{"formula": "CGeSi4", "sg": "Cm", "xc": "r²SCAN+rVV10", "remark": "doubtful: it includes the strain energy of another functional's geometry", "ΔHf [eV/atom]": 0.18}